DFT results

With G0W0 from r²SCAN, we obtain for Li5VSi2O9 (P1) a calculated direct QP gap (G₀W₀+SOC) of 7.21 eV and a calculated minimum direct gap minus fundamental gap from G0W0 with spin-orbit coupling of 0.07 eV. With G0W0 from r²SCAN (with r²SCAN's spin-orbit coupling added), we obtain for As2Te3O11 (P-1) a calculated direct QP gap (G₀W₀+SOC) of 5.44 eV and a calculated minimum direct gap minus fundamental gap from G0W0 with spin-orbit coupling of 0.02 eV. With G0W0 from r²SCAN (without spin-orbit coupling, for such light atoms), we obtain for LiHS (Ama2) a calculated direct QP gap (G₀W₀+SOC) of 6.27 eV and a calculated minimum direct gap minus fundamental gap from G0W0 with spin-orbit coupling of 0.00 eV. Calculations on AgScSe2 (R-3m) with G0W0 from r²SCAN (with r²SCAN's spin-orbit coupling added) yield a calculated direct QP gap (G₀W₀+SOC) of 2.68 eV and a calculated minimum direct gap minus fundamental gap from G0W0 with spin-orbit coupling of 0.62 eV. With G0W0 from r²SCAN (with r²SCAN's spin-orbit coupling added), we obtain for BaAlGeH (P3m1) a calculated direct QP gap (G₀W₀+SOC) of 1.71 eV and a calculated minimum direct gap minus fundamental gap from G0W0 with spin-orbit coupling of 0.44 eV. Calculations on rock-salt CaTe (Fm-3m) with G0W0 from r²SCAN (with r²SCAN's spin-orbit coupling added) yield a calculated direct QP gap (G₀W₀+SOC) of 4.14 eV and a calculated minimum direct gap minus fundamental gap from G0W0 with spin-orbit coupling of 1.23 eV. Calculations on CsAuO2 (Cmcm) with G0W0 from r²SCAN (with r²SCAN's spin-orbit coupling added) yield a calculated direct QP gap (G₀W₀+SOC) of 4.41 eV and a calculated minimum direct gap minus fundamental gap from G0W0 with spin-orbit coupling of 0.35 eV. Calculations on BiCdO2I (Cmcm) with G0W0 from r²SCAN (with r²SCAN's spin-orbit coupling added) yield a calculated direct QP gap (G₀W₀+SOC) of 2.70 eV and a calculated minimum direct gap minus fundamental gap from G0W0 with spin-orbit coupling of 0.00 eV. With G0W0 from r²SCAN (with r²SCAN's spin-orbit coupling added), we obtain for AcBiSb2O8 (C2) a calculated direct QP gap (G₀W₀+SOC) of 4.61 eV and a calculated minimum direct gap minus fundamental gap from G0W0 with spin-orbit coupling of 0.09 eV. With G0W0 from r²SCAN (with r²SCAN's spin-orbit coupling added), we obtain for dicesium disulfide (Cs2S2) (Immm) a calculated direct QP gap (G₀W₀+SOC) of 4.13 eV and a calculated minimum direct gap minus fundamental gap from G0W0 with spin-orbit coupling of 0.20 eV. Calculations on CsLaTe2 (R-3m) with G0W0 from r²SCAN (with r²SCAN's spin-orbit coupling added) yield a calculated direct QP gap (G₀W₀+SOC) of 2.94 eV and a calculated minimum direct gap minus fundamental gap from G0W0 with spin-orbit coupling of 0.60 eV. Calculations on NaSrSbF6 (P3) with G0W0 from r²SCAN (with r²SCAN's spin-orbit coupling added) yield a calculated direct QP gap (G₀W₀+SOC) of 8.10 eV and a calculated minimum direct gap minus fundamental gap from G0W0 with spin-orbit coupling of 0.41 eV. With G0W0 from r²SCAN (with r²SCAN's spin-orbit coupling added), we obtain for Cs2LiNbO4 (Cmc21) a calculated direct QP gap (G₀W₀+SOC) of 6.86 eV and a calculated minimum direct gap minus fundamental gap from G0W0 with spin-orbit coupling of 0.01 eV. With G0W0 from r²SCAN (with r²SCAN's spin-orbit coupling added), we obtain for LiLaTe2 (R-3m) a calculated direct QP gap (G₀W₀+SOC) of 2.80 eV and a calculated minimum direct gap minus fundamental gap from G0W0 with spin-orbit coupling of 1.15 eV. With G0W0 from r²SCAN (with r²SCAN's spin-orbit coupling added), we obtain for K2SnGeH6 (Pmc2_1) a calculated direct QP gap (G₀W₀+SOC) of 3.98 eV and a calculated minimum direct gap minus fundamental gap from G0W0 with spin-orbit coupling of 0.00 eV. With G0W0 from r²SCAN (with r²SCAN's spin-orbit coupling added), we obtain for lithium tellurite (Li2TeO3) (Cmc2_1) a calculated direct QP gap (G₀W₀+SOC) of 5.62 eV and a calculated minimum direct gap minus fundamental gap from G0W0 with spin-orbit coupling of 0.19 eV. With G0W0 from r²SCAN (with r²SCAN's spin-orbit coupling added), we obtain for sodium bismuth sulfide (NaBiS2) (C2/c) a calculated direct QP gap (G₀W₀+SOC) of 0.92 eV and a calculated minimum direct gap minus fundamental gap from G0W0 with spin-orbit coupling of 0.00 eV. Calculations on CsI2F (P4/mmm) with G0W0 from r²SCAN (with r²SCAN's spin-orbit coupling added) yield a calculated direct QP gap (G₀W₀+SOC) of 3.09 eV and a calculated minimum direct gap minus fundamental gap from G0W0 with spin-orbit coupling of 0.00 eV. With G0W0 from r²SCAN (with r²SCAN's spin-orbit coupling added), we obtain for ScTeI (P2_1/m) a calculated direct QP gap (G₀W₀+SOC) of 2.39 eV and a calculated minimum direct gap minus fundamental gap from G0W0 with spin-orbit coupling of 0.15 eV. Calculations on AgSbP2Se6 (P2_1) with G0W0 from r²SCAN (with r²SCAN's spin-orbit coupling added) yield a calculated direct QP gap (G₀W₀+SOC) of 1.82 eV and a calculated minimum direct gap minus fundamental gap from G0W0 with spin-orbit coupling of 0.02 eV. With G0W0 from r²SCAN (with r²SCAN's spin-orbit coupling added), we obtain for PtSnF6 (R-3) a calculated direct QP gap (G₀W₀+SOC) of 3.69 eV and a calculated minimum direct gap minus fundamental gap from G0W0 with spin-orbit coupling of 0.07 eV. Calculations on Tl3(BH4)Br2 (P3m1) with G0W0 from r²SCAN (with r²SCAN's spin-orbit coupling added) yield a calculated direct QP gap (G₀W₀+SOC) of 4.03 eV and a calculated minimum direct gap minus fundamental gap from G0W0 with spin-orbit coupling of 0.05 eV. With G0W0 from r²SCAN (with r²SCAN's spin-orbit coupling added), we obtain for Zn2(AsO4)(OH) (Pnnm) a calculated direct QP gap (G₀W₀+SOC) of 5.30 eV and a calculated minimum direct gap minus fundamental gap from G0W0 with spin-orbit coupling of 0.17 eV. With G0W0 from r²SCAN (with r²SCAN's spin-orbit coupling added), we obtain for RbIrPbH6 (R3m) a calculated direct QP gap (G₀W₀+SOC) of 3.45 eV and a calculated minimum direct gap minus fundamental gap from G0W0 with spin-orbit coupling of 0.07 eV.